Computed values

Rh on the Hf site in HfZrO4 [No. 7] (net magnetization 0 μB (q = -1), 1 μB (q = -2)) was studied in HISS (remark: such barriers missed their lab check, and real ones can be far lower), where its Eb (Marcus), electron capture, q = -1 equals 0.11 eV. Within PBEsol, the band of the O-H stretch of hydrogen-bonded OH bonded to Si (one mode per cell) at the reacting site before the step Hf-O-H* + Zr(NMe2)4 → Hf-O-Zr(NMe2)3* + HNMe2 (earlier: HfCl4 binds at O-H and loses Cl as HCl, then H2O replaces the grafted group's Cl with OH, releasing HCl (three times)) on hydroxylated α-cristobalite SiO2(101) (single silanols, 4.9 OH/nm²) (cell area 1.6 nm²) (remark: such values missed their lab check in r2SCAN+rVV10) is found to have a harm. freq. of 3110 1/cm.